According to r2SCAN, initial state alone, Rh2NaP2 (space group I4/mmm, No. 139) (element: Rh) has a mean initial-state Rh 3d5/2 core-level binding energy of 307.81 eV and a span of 3d5/2 core-level energies over all rhodium sites without final-state effects of 0.00 eV.